Simulation summary

r2SCAN+rVV10 run on Rb4SSe (P4/mmm, No. 123), neutral antisite sulfur on the selenium sublattice, 48-atom cell, from the pure elements finished: E_f = -0.02 eV
r2SCAN+SOC run on CaLa2Zn (P4/mmm, No. 123), neutral zinc vacancy, 32-atom cell, from the pure elements finished: E_f = 1.29 eV